Al2O3 [R3m], (11-20) surface, 4.5 Å film
functional: HSE06@PBE
ionisation energy: 7.75 eV

(10-10) ordered Hf0.5Zr0.5C surface [R-3m, #166], d_slab = 3.8 Å
functional: GGA-PBE
E_vac − E_CBM: 3.19 eV

Cd2GeLi4O8Si [Pm, #6]
functional: GGA-PBEsol
average bond length from Ge to its 4 closest atoms: 1.770 Å
average bond length from Si to its 4 closest atoms: 1.651 Å

(110) InN3ScY surface [I4mm, #107], d_slab = 4.7 Å
functional: GGA-PBEsol
ionisation energy: 3.62 eV

Ag3Au2Eu [Cmmm, #65]
functional: GGA-PBE
remark: doubtful: it includes the strain energy of another functional's geometry
E_mix (ref. EuAu5 and EuAg5, both P6/mmm): -18.00 meV per atom

titanium disilicide, (001)-oriented slab, thickness of about 8 Å, with substitution of the outermost Ti by Hf
functional: GGA-PBEsol
mean nearest-neighbour distance: 2.565 Å
height difference Δz between the highest and lowest atoms: 6.740 Å
distance from a substituted site to the nearest host atom in the film: 2.685 Å

Cd3HgS3Se [P3m1, #156], neutral missing cadmium atom (site 1 of 3), 32-atom supercell, referenced to the pure elements
functional: GGA-PBEsol
remark: doubtful
energy of formation: 3.69 eV

(101) MoNi surface [P4/mmm, #123], d_slab = 8.6 Å
functional: GGA-PBEsol
mean nearest-neighbour distance: 2.542 Å
distance between the top and bottom atomic planes of the slab: 6.304 Å
closest atom–atom distance: 2.530 Å